Calculated properties

Within LDA, Ba₂HFCl₂ [P-4m2] is found to have an orientationally averaged electronic relative permittivity ε_r,∞ of 3.393, an orientationally averaged refractive index in the long-wavelength limit of 1.842 and a birefringence (n_e − n_o) of -0.004. SnGeO4 [I41md] was studied in GGA-PBEsol (remark: doubtful), where its orientationally averaged electronic relative permittivity ε_r,∞ equals 4.684 and its orientationally averaged refractive index in the long-wavelength limit equals 2.164. Li₂GaRhO₄ [P2/m] (on the lattice of Li2InRhO4) was studied in GGA-PBEsol, where its orientationally averaged electronic relative permittivity ε_r,∞ equals 5.365 and its orientationally averaged refractive index in the long-wavelength limit equals 2.316. Ca₃La₄O₉ [R32] was studied in r2SCAN+D4, where its orientationally averaged electronic relative permittivity ε_r,∞ equals 3.829, its orientationally averaged refractive index in the long-wavelength limit equals 1.957 and its birefringence (n_e − n_o) equals -0.014. Within GAM, CsInW₂O₈ [P-3m1] (-1% biaxial strain in the (10-10) plane) is found to have an orientationally averaged electronic relative permittivity ε_r,∞ of 2.771 and an orientationally averaged refractive index in the long-wavelength limit of 1.665. rock-salt BaO was studied in r²SCAN, where its orientationally averaged electronic relative permittivity ε_r,∞ equals 3.881, its orientationally averaged refractive index in the long-wavelength limit equals 1.970 and its birefringence (n_e − n_o) equals 0.000. Measurements on it find an electronic permittivity of 3.83 (rocksalt) and a refractive index of 1.98 (at 589.3 nm, 293 K). Within GGA-PBEsol, BaSrTaNbO₇ [P1] (remark: doubtful: it relaxed to a cell whose proportions differ from the given one's by over 8%) is found to have an orientationally averaged electronic relative permittivity ε_r,∞ of 3.422 and an orientationally averaged refractive index in the long-wavelength limit of 1.850. Within LDA, wolframite-type GaTaO₄ [P2/c] is found to have an orientationally averaged electronic relative permittivity ε_r,∞ of 5.074 and an orientationally averaged refractive index in the long-wavelength limit of 2.253. Within GGA-PBEsol, Ir4Bi4SeS3 [R3] (remark: doubtful) is found to have an orientationally averaged electronic relative permittivity ε_r,∞ of 23.61 and an orientationally averaged refractive index in the long-wavelength limit of 4.859. CsNaMg₂P₂ [P4mm] was studied in r²SCAN, where its orientationally averaged electronic relative permittivity ε_r,∞ equals 5.642 and its orientationally averaged refractive index in the long-wavelength limit equals 2.375. SrPdBr₆ [R-3] was studied in r²SCAN (remark: doubtful), where its orientationally averaged electronic relative permittivity ε_r,∞ equals 5.835 and its orientationally averaged refractive index in the long-wavelength limit equals 2.416. TiGe₃N₄O₂ [P1] was studied in r2SCAN+D3(BJ), where its orientationally averaged electronic relative permittivity ε_r,∞ equals 4.220 and its orientationally averaged refractive index in the long-wavelength limit equals 2.054. CsYIn₂I₄Br₂ [P1] was studied in r²SCAN (remark: doubtful: this method may have relaxed the cell to another structure than the given one), where its orientationally averaged electronic relative permittivity ε_r,∞ equals 3.846. Within GGA-PBEsol, Rb₂SiSe₃ [P-1] is found to have an orientationally averaged electronic relative permittivity ε_r,∞ of 4.023 and an orientationally averaged refractive index in the long-wavelength limit of 2.006. CaSiF6 [Fm-3m] was studied in GGA-PBEsol, where its orientationally averaged electronic relative permittivity ε_r,∞ equals 1.858, its orientationally averaged refractive index in the long-wavelength limit equals 1.363 and its birefringence (n_e − n_o) equals 0.000. CsRb₂TlCl₄ [I4/mmm] was studied in GGA-PBEsol, where its orientationally averaged electronic relative permittivity ε_r,∞ equals 2.892, its orientationally averaged refractive index in the long-wavelength limit equals 1.700 and its birefringence (n_e − n_o) equals -0.014.